First-principles data

ordered Cd$_{0.5}$Zn$_{0.5}$Te(11-20) surface in P3m1, trigonal, 9.0 Å film
functional: WC
remark: doubtful: it includes the strain energy of another functional's geometry
surface energy per unit area: 0.24 J/m2

Ge$_{3}$Si$_{2}$C(100) surface in Imm2, orthorhombic, 9.1 Å film
functional: revPBE
remark: doubtful: it includes the strain energy of another functional's geometry
surface energy per unit area: 0.92 J/m2

RbAu in Pm-3m, (110) surface, 14.8 Å film
functional: PW91
remark: doubtful: it includes the strain energy of another functional's geometry
surface energy per unit area: 0.15 J/m2

ordered NbAs$_{0.5}$P$_{0.5}$(010) surface in Cm, monoclinic, 8.5 Å film
functional: PET-OMat-S (machine-learned potential)
surface energy per unit area: 2.35 J/m2

orthorhombic iridium monosilicide(100) surface, 13.9 Å film
functional: r2SCAN+SOC
remark: doubtful: it includes the strain energy of another functional's geometry
surface energy per unit area: 2.72 J/m2

trigonal tellurium(0001) surface, 17.9 Å film
functional: DFT (PBE)
surface energy per unit area: 0.40 J/m2

rutile germanium dioxide(110) surface, 6.3 Å film
functional: r2SCAN+D3(BJ)-ATM
surface energy per unit area: 1.11 J/m2

ordered Hf$_{0.5}$Ti$_{0.5}$N(001) surface in Pmmn, orthorhombic, 10.5 Å film
functional: r2SCAN+D3(BJ)-ATM
surface energy per unit area: 2.78 J/m2